When a neutral vacant rhodium site in cubic Rh1 Ta3 (Pm-3n) (supercell of 32 atoms) is calculated with MGGAC, the DOS near E_F (about ±0.4 eV) is 0.720 states/eV per atom.
We ran HISS+SOC on triclinic Al5 As4 Ga3 P4 (P1) and found that its DOS near E_F (about ±0.4 eV) is 0.207 states/eV per atom.
When a tantalum dopant on an yttrium site in orthorhombic Ge1 Ni1 Y1 (Pnma) (1-in-8 replacement) is calculated with HSE06 hybrid DFT, the DOS near E_F (about ±0.4 eV) is 0.362 states/eV per atom.
We ran r2SCAN meta-GGA on neutral iridium on the calcium site (8-fold site) in tetragonal Ca2 Ga1 Ir2 Si1 (P4mm) (supercell of 24 atoms) and found that its DOS near E_F (about ±0.4 eV) is 0.346 states/eV per atom.
We ran rMS-RPBEl on monoclinic Ir2 Mg1 Sn2 (P2/c) and found that its DOS near E_F (about ±0.4 eV) is 0.398 states/eV per atom.
We ran r2SCAN+D3(BJ) on Cu substituting for Zn (5-fold site) in Sr2ScPt4Zn3 (C222) (1 in 9) and found that its DOS near E_F (about ±0.4 eV) is 0.414 states/eV per atom.
We ran r2SCAN+rVV10 on orthorhombic As2 Ni5 (Ibam) and found that its DOS near E_F (about ±0.4 eV) is 0.625 states/eV per atom.
We ran r2SCAN meta-GGA on neutral aluminum on the cobalt site (site 1 of 2) in tetragonal Al5 Co4 V1 (P4/mmm) (supercell of 40 atoms) and found that its DOS near E_F (about ±0.4 eV) is 0.470 states/eV per atom.
We ran r2SCAN+rVV10 on rhombohedral C4 O1 Ti5 (R-3m) and found that its DOS near E_F (about ±0.4 eV) is 0.362 states/eV per atom.
When a thallium dopant on an aluminum site (12-fold site) in monoclinic Al5 Au7 (C2/m) (1-in-15 replacement) is calculated with r2SCAN+D3(BJ)-ATM, the DOS near E_F (about ±0.4 eV) is 0.261 states/eV per atom.
When a neutral Mn vacancy in MnCu3Al4 (P4/mmm) (32-atom cell) is calculated with r2SCAN+rVV10, the DOS near E_F (about ±0.4 eV) is 0.285 states/eV per atom, the spin polarisation near the Fermi level is -12.97 %, the total magnetization of the cell is 8.421 μB and the highest spin moment of any atom is 3.043 μB.
When trigonal Mo2 Ta1 (P-3m1) is calculated with HSE06 hybrid DFT, the DOS near E_F (about ±0.4 eV) is 0.437 states/eV per atom.
We ran DFT (PBEsol) on the neutral gallium self-interstitial in rhombohedral Al1 Ca4 Ga2 (R-3m) (supercell of 28 atoms) and found that its DOS near E_F (about ±0.4 eV) is 0.600 states/eV per atom.
When a gallium dopant on a zinc site in tetragonal Ti3 W1 Zn2 (P4/mmm) (1-in-8 replacement) is calculated with r2SCAN+rVV10, the DOS near E_F (about ±0.4 eV) is 0.773 states/eV per atom.
We ran r2SCAN+D3(BJ) on N substituting for O (site 1 of 4) in HfW2TiO8 (Imm2) (12.5% N) and found that its DOS near E_F (about ±0.4 eV) is 0.530 states/eV per atom.
When Nb substituting for Pd in B2 PdAl (Pm-3m) (1 in 16) is calculated with DFT (PBEsol), the DOS near E_F (about ±0.4 eV) is 0.367 states/eV per atom.
When a neutral B interstitial in Rh2Pd (P-3m1) (27-atom cell) is calculated with r2SCAN+SOC, the DOS near E_F (about ±0.4 eV) is 1.413 states/eV per atom.
We ran DFT (PBEsol) on a silver dopant on a platinum site (next to 4 Mn and 8 Pt) in tetragonal Mn1 Pt6 Y1 (P4/mmm) (1-in-24 replacement) and found that its DOS near E_F (about ±0.4 eV) is 0.732 states/eV per atom, its spin polarisation near the Fermi level is 17.18 %, its total magnetization of the cell is 16.51 μB and its highest spin moment of any atom is 3.841 μB.
When Sc2Zn2Si (C2/m) is calculated with vdW-DF2, the DOS near E_F (about ±0.4 eV) is 0.689 states/eV per atom.
We ran r2SCAN meta-GGA on neutral copper on the palladium site in rhombohedral Cu1 In4 Pd2 (R-3m) (supercell of 28 atoms) and found that its DOS near E_F (about ±0.4 eV) is 0.407 states/eV per atom.
When neutral hafnium on the zirconium site in cubic Hf1 Rh1 Ru1 Zr1 (F-43m) (supercell of 32 atoms) is calculated with HSE06 hybrid DFT, the DOS near E_F (about ±0.4 eV) is 0.642 states/eV per atom.
We ran vdW-DF-cx on neutral palladium on the germanium site in trigonal Ca3 Ga3 Ge2 Pd1 (P31m) (supercell of 54 atoms) and found that its DOS near E_F (about ±0.4 eV) is 0.346 states/eV per atom.
When a neutral Y-on-Cu antisite (12-fold site) in YCu3Al2 (Cmmm) (36-atom cell) is calculated with HISS, the DOS near E_F (about ±0.4 eV) is 0.297 states/eV per atom.
We ran DFT (PBEsol) on a bismuth dopant on an antimony site in orthorhombic Cu1 Mg1 Sb1 (Cmc2_1) (1-in-8 replacement) and found that its DOS near E_F (about ±0.4 eV) is 0.174 states/eV per atom.